First-principles data

[Stillinger-Weber (force field)] ordered Cd0.75Hg0.25S0.75Se0.25 [P3m1, #156] (remark: without LO-TO splitting): top zone-centre optical mode = 370 1/cm
[r²SCAN] Fe5MnP [P4/mmm, #123] (remark: doubtful: it relaxed to a cell whose proportions differ from the given one's by over 8%; without LO-TO splitting): top zone-centre optical mode = 377 1/cm
[HSE] NiPt [R-3m, #166], (10-10) in-plane biaxial strain of +2.25% (remark: without LO-TO splitting): top zone-centre optical mode = 200 1/cm
[DFT-LDA] delafossite CuO2Sc [R-3m, #166] (remark: without LO-TO splitting): top zone-centre optical mode = 719 1/cm
[GGA-PBEsol] Fe2Ge2LaSi4Y [Amm2, #38] (remark: without LO-TO splitting): top zone-centre optical mode = 429 1/cm
[PET-MAD-S 1.6 (machine-learned potential)] As3Sc4Se [Cmmm, #65] (remark: without LO-TO splitting): top zone-centre optical mode = 253 1/cm
[r²SCAN+rVV10] SeSnTeZn [Pmn21, #31] (remark: without LO-TO splitting): top zone-centre optical mode = 249 1/cm
[GGA-PBEsol] ordered Hg0.2Zn0.8Te [R3m, #160], P = 1 GPa (remark: without LO-TO splitting): top zone-centre optical mode = 200 1/cm
[EAM (force field)] Pt5W [P-62m, #189], P = 1.5 GPa (remark: without LO-TO splitting): top zone-centre optical mode = 151 1/cm
[HSE] Pt2ScY [P4/mmm, #123] (remark: without LO-TO splitting): top zone-centre optical mode = 256 1/cm
[PET-MAD-S 1.6 (machine-learned potential)] ordered Sc0.5In0.25Al0.25N [R-3m, #166] (remark: without LO-TO splitting): top zone-centre optical mode = 721 1/cm
[r²SCAN] Br3ClCs2Hg [Immm, #71], (100) in-plane biaxial strain of +1% (remark: without LO-TO splitting): top zone-centre optical mode = 184 1/cm